Simulation summary

crystal	symmetry	case	functional	remark	result
4H-SiC	-	P interstitial, 4H polytype, charge +3	PBEsol	from a small supercell, whose images affect the defect strongly; the force constants are rough	force constant k of the P–C stretch (3 nearest C atoms) 9.4 eV/Å²; force constant k of the P–Si stretch (3 nearest Si atoms) 8.6 eV/Å²; P–Si stretching force constant for the 4th to 6th nearest Si atoms 9.1 eV/Å²
an O vacancy near the interface of amorphous HfO2 on amorphous InGaZnO4	-	0.9 Å into the amorphous InGaZnO4 from interface 2, at a site bonded to 2 Ga + 1 Hf	HISS	one site in one model; one charge is only metastable; the glass itself may hold the carrier; a nearby site is lower; a lower state of another sort isn't counted; a lower structure may be missing; the same calculation in HSE06 missed its lab check	(+2/0) charge transition level above the VBM of amorphous InGaZnO$_4$ 4.24 eV
AlMe2Cl adsorbed on β-Si3N4(10-10) with 4.5 NH2 and 4.5 NH per nm²	-	coverage 0.76 per nm², intact	ωB97M-V//r2SCAN+rVV10	not checked against measurements	adsorption energy with respect to 1/2 (AlMe2Cl)2(g) -1.30 eV
zinc-blende GaAs	F-43m	O on As's site, neutral, 1 unpaired electron, O relaxed off the site, 1e20 defects/cm³	HSE06 (partly with r2SCAN force constants) + T-matrix and Boltzmann transport	the same calculation in r2SCAN missed its lab check; leaves out scattering by the defect's spin or reorientation	mean inverse phonon lifetime at 0.5 THz from defect-induced force-constant changes alone 0.089 ns⁻¹; mean inverse phonon lifetime at 1 THz from defect-induced force-constant changes alone 2.5 ns⁻¹; mean inverse phonon lifetime at 1.5 THz from defect-induced force-constant changes alone 45 ns⁻¹; mean inverse phonon lifetime at 2 THz from defect-induced force-constant changes alone 74 ns⁻¹; mean inverse phonon lifetime at 3 THz from defect-induced force-constant changes alone 70 ns⁻¹; mean inverse phonon lifetime at 4 THz from defect-induced force-constant changes alone 21 ns⁻¹
non-crystalline In-Zn oxide of metal composition In:Zn = 5:1	-	O atom (bonded to 1 In and 2 Zn at 1.93 to 2.07 Å), defect-free, quenched sample 2	LAK on r2SCAN geometries	such values missed their lab check; a learned potential made the glass	C_Q(¹⁷O) 3.20 MHz
SiCl$_4$/TiN(100), clean surface	-	coverage 0.86 per nm², intact	r2SCAN+rVV10	at best metastable, as a reacted form is lower in r2SCAN+rVV10	surface deformation energy 0.89 eV; deformation energy of the adsorbate 4.00 eV; adsorbate-slab interaction energy, excluding deformation energies -7.06 eV; nonlocal dispersion contribution to the adsorption energy -0.63 eV; adsorption-induced change in zero-point energy 0.02 eV; largest harmonic wavenumber of the adsorbed species 806 cm-1
amorphous mixed oxide of indium, gallium and zinc in the atomic proportions 1:2:1	-	O atom (neighbours Ga at 1.90 Å (which has 4 O), Zn at 1.96 Å (4 O), Zn at 2.00 Å (4 O); 2.09 Å from the defect) at an O vacancy (charge +1; the missing O was bonded to 1 In and 2 Ga; nearest metals Ga at 1.7 Å, In at 1.8 Å, Ga at 2.8 Å, Zn at 3.3 Å and Ga at 3.4 Å)	HSE06 on r2SCAN geometries	a learned potential made the glass; this form is never the stable one in HSE06	s-orbital spin population in the atom's PAW sphere 0.007 electrons; p-projected spin density integrated over the atomic PAW sphere 0.040 electrons
reactant complex of the gas-phase oxidative addition Pt(CH3)2(cod) + HCl → PtH(CH3)2(cod)Cl	-	singlet; cod: 1,5-cyclooctadiene	PBE0-D3(BJ)//ωB97X-D3(BJ)	not checked against measurements	enthalpy change from the free reactants at 298 K -31.9 kJ/mol
SiO$_2$ (amorphous, OH-terminated, rearranged) with F substituted for OH at an areal density of 4.1 nm⁻²	-	1.45 nm² cell	RPBE//r2SCAN+rVV10	a rebuilt layer, which a real surface needn't reach; one patch of a glass that a learned potential made	E$_{vac}$(modified) − E$_{vac}$(unmodified), each relative to the potential deep in the slab 0.92 eV
hydroxylated α-Al$_2$O$_3$(0001) surface with 15.3 bridging OH groups per nm²	-	B atom (bonded to 3 Br, and to O of the surface) of intact adsorbed BBr3, coverage 0.73 per nm²	r2SCAN on r2SCAN+rVV10 geometries	a bond of the surface opens	ground-state q$_{Bader}$(B) 1.81 e; Bader charge of B with the core hole (hole charge included) 0.62 e; core-hole-induced increase in the adsorbate's Bader electron count (overestimates CT) 0.43
amorphous HfO$_2$ with a surface OH density of 6.7 nm⁻²	-	C atom (bonded to H, O and C, and to O of the surface) of intact adsorbed MeCHO, coverage 0.84 per nm²	r2SCAN ΔSCF on r2SCAN+rVV10 geometries	not checked against measurements; one small patch, and a learned potential made the glass; a bond of the surface opens	core-level C 1s binding-energy shift (relative to C bonded to H, O and C in gaseous MeCHO) -1.67 eV; initial-state part of the C 1s shift (relative to C bonded to H, O and C in gaseous MeCHO) 0.25 eV; final-state (screening) part of the C 1s shift (relative to C bonded to H, O and C in gaseous MeCHO) -1.92 eV
one Re atom on free-standing monolayer h-BN with a 21.8° tilt boundary of pentagons and heptagons, with B-B bonds	-	-	HSE06+rVV10 on r2SCAN+rVV10 geometries	not checked against measurements; assumes that the spin changes freely	E$_b$(top→bottom) through the sheet, referenced to the landing site 2.10 eV; through-layer migration barrier for an atom landing on the lower face, relative to its landing site 1.38 eV
Ir(CH$_2$CHCH$_2$)(CO)$_3$* dissociation into Ir(CO)$_3$* and CH$_2$CHCH$_2$* on Ir(111)	-	-	rev-vdW-DF2	this method missed its lab check; a bond is so stretched that an adsorbate may be little more than its pieces; a ligand is bound by another atom than usual; it probably has a faster way to split	reaction barrier measured from the adsorbed reactant 0.57 eV
AlN(11$\bar{2}$0) clean surface	-	reaction Si (adatom) + Al (top layer) → Si (top layer) + Al (adatom) (an adatom's exchange into the top layer), 1.07 nm² cell	transition-state theory on RPBE//r2SCAN+rVV10	not checked against measurements; its electronic state is in doubt	log k (base 10, s⁻¹), 1100 °C 7.5; log k (base 10, s⁻¹), 1350 °C 8.4; log k (base 10, s⁻¹), 1600 °C 9.1
F-43m SiGe host with gallium incorporated at 1.56% of the germanium lattice positions (3.7×10²⁰ cm⁻³)	-	ordered alloy, periodic array of neutral dopants, at the undoped r2SCAN lattice, no spin-orbit coupling	LAK on r2SCAN geometries	not checked against measurements	E$_{VBM}$ − E$_F$ of the pure host at equal hole concentration with a homogeneous compensating background charge 0.187 eV
gas-phase dissociative ionization e⁻ + BBr3(OMe2) → BBr3⁺ + Me2O + 2 e⁻	-	-	CCSD(T)//ωB97X-D3(BJ)	not checked against measurements	thermodynamic threshold energy at 0 K 11.09 eV
gaseous InF2(NH2)	-	name: amidodifluoroindium	ωB97M-V//ωB97X-D3(BJ)	not checked against measurements	vertical ionization potential 10.77 eV; adiabatic ionization potential 9.80 eV; vertical EA 0.55 eV; adiabatic electron affinity (AEA) 1.64 eV; vertical detachment energy of the anion 2.86 eV
wurtzite BeO	P63mc	vacancy of Be next to interstitial H, in its lowest form at each charge	r2SCAN	not checked against measurements	charge-state -1 relaxation volume, Fermi level pinned to the valence band edge 2.8 Å³; defect relaxation volume in charge state -1 at E$_F$ = E$_{CBM}$ -5.1 Å³; strain derivative of the defect formation energy, dE_f/dε, for biaxial tension in the (001) plane, q = -1, E$_F$ at the VBM -111 meV/%; minimum ∂E$_{form}$/∂ε over orientations, uniaxial tension along [100] with lateral relaxation, charge state -1, Fermi level at E$_v$ -58 meV/%; strain coefficient of the formation energy (tension positive) for uniaxial loading along [100] with free lateral relaxation, most positive over orientations, charge -1, Fermi level at E$_V$ -34 meV/%
amorphous InGaZnO$_4$ with a low mass density of 4.75 g cm⁻³	-	O atom (bonded to 1 In and 3 Zn; 3.09 Å from the defect) at an O vacancy (charge 0; the missing O was bonded to 1 Ga and 2 Zn; nearest metals Ga at 1.5 Å, Zn at 1.7 Å, Zn at 2.8 Å, In at 3.1 Å and Ga at 3.6 Å)	r2SCAN	not checked against measurements; a learned potential made the glass; with the core hole its sign may differ	initial-state contribution to the O 1s binding energy shift from the average over O atoms in the defect-free film 0.01 eV; O 1s BE shift (initial state only, same atom, defective minus pristine) -0.03 eV
(33$\bar{6}$4) twin boundary in TaN of WC structure type	-	-	RPBE	not checked against measurements; a lower structure may exist; the cut leaves faces that lie above the crystal's plain ones	separation energy 3.39 J m-2
gaseous MeCp	-	name: methylcyclopentadienyl radical	binary-encounter-Bethe (BEB) theory on Hartree-Fock orbitals with an ωB97M-V threshold	not checked against measurements; its ionization threshold is unsure	electron energy at the ionization cross section maximum 74 eV
gaseous AlMe2(NiPr2)	-	name: (diisopropylamido)dimethylaluminium	ωB97M-V//ωB97X-D3(BJ)	-	vertical ionization potential 7.83 eV
rutile TiO2	-	(110) film strained 50% of the way to the lattice of WO2, space group Imma, the ideal rutile cell's axes a ≤ b	PBEsol	the same calculation in r2SCAN+rVV10 missed its lab check; r2SCAN+rVV10 missed a lab check of how strain shifts anatase's soft mode; undoped rutile TiO2 comes out much too soft	soft phonon frequency for polarization along a 122 cm-1; soft-mode frequency ω$_s$ in the b direction 122 cm-1; soft TO mode frequency for E ∥ c 112 cm-1; relative weight of the soft mode in the phonon part of the permittivity (E ∥ a) 0.15; fractional soft-mode contribution to ε$_{ion}$ along b 0.15; Δε$_{soft}$/ε$_{ion}$ along c 0.23
Mn at the coincidence interface of Rh(111) with Ti-terminated TiN(111)	-	one solute atom per 1.00 nm², matched at 16:13 surface cells, rotated by 13.9°, TiN strained by -0.4% and -0.4%	RPBE	not checked against measurements; an idealized interface, with no sites tried inside the TiN	lowest segregation energy, referenced to a substitutional site in bulk Rh (negative values favour segregation) -0.01 eV